Computed values

Within r²SCAN+rVV10, a neutral As atom on C's site in H-terminated diamond(110) (1.07 nm² cell) (remark: a carrier lies partly on the slab's underside; includes a rearrangement of the surface) is found to have a Bader charge of the As atom (in the top atomic layer) of 0.84 e.
Within DFT-HSE06, a nearest-neighbor F_O–N_O pair in HZO (HfZrO₄) (Pc) (polar orthorhombic phase, Hf and Zr in alternate (001) planes, charge +1, spin 1/2, on the O site with 1 Hf and 2 Zr at a mean 2.11 Å and the O site with 2 Hf and 1 Zr at a mean 2.11 Å, about C1 symmetry, nucleus: Hf with 1 N at 2.11 Å and 6 O at 2.12 to 2.23 Å, 2.11 Å from the atom with the most spin) (remark: this charge is never the stable one; the isotropic part lacks core polarization) is found to have an isotropic ¹⁷⁷Hf hyperfine coupling a of -25.2 MHz and an axial ¹⁷⁷Hf hyperfine coupling b (A∥ = a + 2b) of 0.66 MHz.
polar orthorhombic HfO₂ (space group 29) with cation-site Sc at 12.5% and compensating O vacancies on 3.12% of the O sublattice ((111) film at 0% biaxial strain, one quasi-random Hf28Sc4O62 cell, lowest unconstrained path found for polarization reversal in 32 formula units) was studied in HSE06 on r²SCAN+rVV10 geometries, where its calculated band gap (at the transition state) equals 5.9 eV.
Within PBEsol on r²SCAN geometries, lanthanum diffusing by the vacancy mechanism in titanium nitride (TiN) (Fm-3m) (on Ti's site, paired with a vacancy of Ti) (remark: not checked against measurements) is found to have a solute-vacancy binding energy (positive if they attract) of 0.22 eV.
the elementary step Mo(HBr)(NH)Br₃* → Mo(NH)Br₃* + HBr* on the Mo/N termination of β-Mo₂N(001) was studied in rev-vdW-DF2, where its Mo-Br distance in the transition state (breaking bond) equals 4.00 Å, its magnitude of the transition state's imaginary frequency (rigid slab) equals 17 cm-1, its net Bader charge on the adsorbate in the transition state equals -1.41 e and its zero-point correction to the forward barrier equals -0.02 eV.
Within ωB97X-D3(BJ), the protonolysis channel of the gas-phase WCl₅ + CH₃C(O)OH reaction leading to W(CH₃C(O)O)Cl₄ + HCl is found to have an activation entropy at 298 K and 1 bar (from separated reactants, doublet path) of -160.1 J/(mol K) and a zero-point contribution to the activation enthalpy (from separated reactants, doublet path) of -7.4 kJ/mol.
the reaction SiH₄* → SiH₃* + H* on Si-terminated TaSi₂(10-12) precovered with 3.9 N(CH₃)₂ per nm² (1.53 nm² cell) was studied in r²SCAN+rVV10//rev-vdW-DF2 (remark: the same calculation in rev-vdW-DF2 missed its lab check on clean surfaces' barriers; the layer rearranges into a higher form than its reference, and a lower one may exist), where its activation barrier from the adsorbed reactant equals 0.08 eV, its energy of the transition state relative to the gas-phase reactant equals -0.28 eV and its energy of the transition state less that on the clean surface, both relative to the gas equals 0.57 eV.
Within r²SCAN ΔSCF, an In atom (neighbours O at 2.09, 2.13, 2.13, 2.16, 2.41 and 2.62 Å; nearest metal In at 3.06 Å; 2.49 Å from the defect) at an O vacancy (charge +2; the missing O was bonded to 4 In; nearest metals In at 2.3 Å, In at 2.5 Å, In at 2.5 Å, In at 2.7 Å and In at 3.7 Å) in amorphous-phase In₂O₃ (remark: not checked against measurements; a learned potential made the glass; without the cell's charged background, about 0.2 eV higher per unit of positive charge) is found to have a core-level In 3d binding-energy shift (relative to its element's mean in the defect-free film) of 0.40 eV.
An In atom (with a share of the trapped electrons; neighbours O at 2.15, 2.21, 2.28 and 2.63 Å; nearest metal In at 2.77 Å; 3.51 Å from the defect) at interstitial H (charge -1; as a hydroxyl; nearest metals Ga at 2.4 Å, Ga at 2.4 Å, Ga at 2.5 Å, Ga at 2.7 Å and In at 2.9 Å) in amorphous indium gallium oxide with an atomic In:Ga ratio of 1:2 was studied in DFT-r2SCAN (remark: not checked against measurements; a learned potential made the glass; metals trap two of the electrons, and in HSE06 such forms are almost never as stable as charge +1; includes a lasting rearrangement of the glass; without the cell's charged background, about 0.2 eV higher per unit of positive charge; with the core hole its sign may differ), where its initial-state In 1s binding-energy shift (relative to its element's mean in the defect-free film) equals 0.25 eV and its initial-state In 1s binding-energy shift (relative to the same atom without the defect) equals 0.18 eV.
Within DFT-r2SCAN, H_i at the threading screw dislocation (b = c) in aluminum nitride (AlN) (P6₃mc) (Burgers vector [0001], line along [0001], lowest core structure found, one defect per 10.0 Å of line) is found to have a distance from H to its nearest atom (in the bulk, charge +1) of 1.01 Å and a Löwdin charge of H (in the bulk, charge +1) of 0.25 e.
A Ga atom (with a share of the trapped electrons; neighbours O at 1.89, 1.90 and 1.94 Å; nearest metal Ga at 2.49 Å; 1.51 Å from the defect) at an O vacancy (charge 0; the missing O was bonded to 3 Ga; nearest metals Ga at 1.5 Å, Ga at 1.5 Å, Ga at 2.4 Å, Ga at 2.9 Å and Ga at 3.3 Å) in amorphous gallium zinc oxide with an atomic Ga:Zn ratio of 5:1 was studied in LAK ΔSCF on r²SCAN geometries (remark: not checked against measurements; a learned potential made the glass), where its core-level Ga 2p binding-energy shift (relative to its element's mean in the defect-free film) equals -0.79 eV.
A Si atom (bonded to 3 Si at 2.33 to 2.38 Å; 2.3 Å from the defect's centre; 2.6 Å into the Si from the interface) at interstitial H (charge -1; 1.0 Å into the Si from the interface) in a stack of Si₃N₄ film on the Si(001) substrate was studied in HSE06 ΔSCF (remark: atoms' shifts narrowly missed their lab check; one small model of the interface; the frozen core made Si's shifts 12% too large in test molecules), where its core-level Si 2p binding-energy shift (relative to the same atom without the defect) equals -0.90 eV.
Within DD-PBE0 on r²SCAN geometries, an extra Co atom in amorphous As2Se3 (charge -1, Fermi level at mid-gap, mean over cells' lowest sites) (remark: not checked against measurements; a learned potential made the glass; the guest binds to a flaw of the glass in some cells) is found to have a solution energy (against a free Co atom) of -4.22 eV.
A nearest-neighbor F_O–La_Hf pair in polar orthorhombic hafnium oxide (Pca2₁) (charge -1, spin 1/2, on the O site with 3 Hf at a mean 2.10 Å, about C1 symmetry, nucleus: Hf with 6 O at 2.07 to 2.40 Å and 1 F at 2.15 Å, with the most spin) was studied in DD-PBE0 on HSE06 geometries (remark: this charge is never the stable one; the electron may be partly the host's own), where its net spin on the atom (in its Voronoi cell) equals 0.274 electrons.
Within ωB97M-V//ωB97X-D3(BJ), the gas-phase protolysis In(CH3O)(CH3)2 + CH3OH → In(CH3O)2(CH3) + CH4 is found to have a reaction enthalpy at 298 K of -45.2 kJ/mol, a Gibbs energy of reaction at 100 °C and 1 bar of -34.1 kJ/mol, a Gibbs energy of reaction at 200 °C and 1 bar of -30.7 kJ/mol, a Gibbs energy of reaction at 300 °C and 1 bar of -27.3 kJ/mol and a Gibbs energy of reaction at 400 °C and 1 bar of -23.7 kJ/mol.
A C atom (bonded to 2 H, N and C) of intact adsorbed EtNH2 on bare RuAl(110) surface (coverage 1.00 per nm²) was studied in r²SCAN ΔSCF on r²SCAN+rVV10 geometries (remark: not checked against measurements), where its core-level C 1s binding-energy shift (relative to C bonded to 2 H, N and C in gaseous EtNH2, after adding the adsorbate-free surface's work function) equals -0.49 eV, its initial-state part of the C 1s shift (relative to C bonded to 2 H, N and C in gaseous EtNH2, after adding the adsorbate-free surface's work function) equals 1.72 eV and its final-state (screening) part of the C 1s shift (relative to C bonded to 2 H, N and C in gaseous EtNH2, after adding the adsorbate-free surface's work function) equals -2.21 eV.
Within B2GP-PLYP-D3(BJ)//ωB97X-D3(BJ), the gas-phase dissociative ionization e⁻ + GaCl2(hmds) → GaCl2⁺ + hmds + 2 e⁻ (hmds: bis(trimethylsilyl)amido) (remark: not checked against measurements) is found to have a thermochemical threshold energy at 0 K of 12.24 eV.
Within DD-PBE0 on HSE06 geometries, a nearest-neighbor C_Si–Zr_Si pair in low quartz (silica) (charge +1, spin 1/2, about C1 symmetry, nucleus: Si with 4 O at 1.60 to 1.68 Å, 1.68 Å from the atom with the most spin) (remark: the isotropic part lacks core polarization) is found to have an isotropic ²⁹Si hyperfine coupling a of 39.6 MHz and an axial ²⁹Si hyperfine coupling b (A∥ = a + 2b) of -0.80 MHz.
Within LAK on r²SCAN geometries, an O atom (of a hydroxyl; neighbours Zn at 2.03 Å (which has 3 O), Zn at 2.10 Å (3 O), Zn at 2.10 Å (4 O); H at 1.010 Å; 1.01 Å from the defect) at interstitial H (charge -1; as a hydroxyl; nearest metals Zn at 2.5 Å, Ga at 2.7 Å, Zn at 2.7 Å, In at 2.9 Å and In at 2.9 Å) in amorphous InGaZnO_x (In/Ga/Zn molar ratio 2/1/3) (remark: such values missed their lab check; a learned potential made the glass; it may ionize in a larger cell; metals trap two of the electrons, and in HSE06 such forms are almost never as stable as charge +1; includes a lasting rearrangement of the glass) is found to have a quadrupole coupling C_Q of ¹⁷O of -4.78 MHz and a field-gradient asymmetry η of 0.29.
Within ωB97X-D3(BJ), the gas-phase reaction Al(CH3CH(CH3)O)(CH3)2 + SiCl(OSiH3)3 → Al(CH3)2Cl + Si(OSiH3)3(OCH(CH3)2) (second reactant: a molecular model of a chloride; surface modeled: silica) is found to have a reaction entropy at 298 K and 1 bar of -20.6 J/(mol K).
Within HSE06 ΔSCF on r²SCAN geometries, an In atom (with a share of the trapped electrons; neighbours O at 2.12, 2.15 and 2.26 Å; nearest metal Zn at 2.80 Å; 1.91 Å from the defect) at an O vacancy (charge 0; the missing O was bonded to 2 In and 2 Zn; nearest metals Zn at 1.8 Å, In at 1.9 Å, Zn at 2.1 Å, In at 2.4 Å and Ga at 3.4 Å) in amorphous In-Ga-Zn oxide (In:Ga:Zn = 4:2:3) (remark: not checked against measurements; a learned potential made the glass) is found to have a core-level In 3d binding-energy shift (relative to its element's mean in the defect-free film) of -0.39 eV.
Within PBEsol + Kubo-Greenwood, titanium atoms randomly occupying aluminum lattice sites in titanium trialuminide (Al₃Ti) (I4/mmm) (D022 structure, 6.2 per 100 lattice sites, or 8% of the Al sites, begun with parallel moments, atoms at rest, averaged over directions) (remark: relaxed without spin) is found to have a residual resistivity of one spin channel alone (spin parallel to the starting moments) of 280 μΩ cm and a residual resistivity of one spin channel alone (spin antiparallel to the starting moments) of 280 μΩ cm.
Within ωB97M-V//ωB97X-D3(BJ), the gas-phase metathesis reaction between Sb(N(CH₃)₂)3 and SiH₂Cl₂ yielding Sb(N(CH₃)₂)2Cl plus SiH₂ClN(CH₃)₂ is found to have a Eckart tunneling factor at the highest transition state (100 °C) of 1, a Eckart tunneling factor at the highest transition state (200 °C) of 1, a Eckart tunneling factor at the highest transition state (300 °C) of 1 and a Eckart tunneling factor at the highest transition state (400 °C) of 1.
a substrate-free ZrO₂ film with a thickness of 6 cation layers, cut parallel to the (001) plane of the polar Pca21 crystal (polar axis c, 1×2 cell, with 3 × (F⁻ added on the positive face and O replaced by F on the negative face) per 53 Å² cell) was studied in r²SCAN+rVV10 (remark: not checked against measurements; includes the effect of the field from its faces' net charge; it may have no barrier to the lower form; rough, as the bare film leaves this phase; only metastable), where its energy change from the bare film (per pair of charges put on the faces, taking up HF and giving off H2O, negative if favorable) equals -2.473 eV.